Ti6Mn3Al2Tl in Cmmm, orthorhombic
functional: GGA-PBEsol
E_form: -0.29 eV per atom

Au2SbAsS4 in P1, triclinic
functional: r²SCAN
E_form: -0.13 eV per atom

CrRh in Pmma, orthorhombic
functional: GGA-PBEsol
E_form: -0.09 eV per atom

LiTiPdIn in F-43m, cubic
functional: SCAN
E_form: -0.63 eV per atom

PbSn3TeSe3 in Amm2
functional: MACE-MPA-0 (machine-learned potential)
E_form: -0.43 eV per atom

CsRbCaBrI3 in Imm2, orthorhombic
functional: GGA-PBEsol
E_form: -1.82 eV per atom

C2Si3 in Cm
functional: LDA
remark: doubtful: it includes the strain energy of another functional's geometry
E_form: 0.47 eV per atom

TaNb2Ge6 in C222
functional: LDA
remark: doubtful: it includes the strain energy of another functional's geometry
E_form: -0.40 eV per atom